{"formula": "triclinic Cu3(PO4)2", "sg": "P-1", "xc": "r2SCAN", "nearest neighbours (P–O) [Å]": 1.51, "nearest neighbours (Cu–O) [Å]": 1.91}
{"formula": "tetragonal La2ScRh4Si3", "sg": "P-4m2", "xc": "r2SCAN", "quadrupole coupling size (Sc) [MHz]": 17.6, "highest NQR line (Sc) [MHz]": 3.77}
{"formula": "NiPd6Pt2", "sg": "C2/m", "xc": "r2SCAN", "formation energy [eV per atom]": -0.03}
{"formula": "monoclinic FeRh2Se4", "sg": "C2/m", "xc": "r²SCAN shifted to the HSE06 gap", "refractive index at long wavelengths": 4.73, "electronic permittivity": 22.4, "refractive index at 589 nm": 4.16, "birefringence at long wavelengths": 0.375, "birefringence at 589 nm": 0.917, "onset of direct absorption at 1 per μm [eV]": 1.06}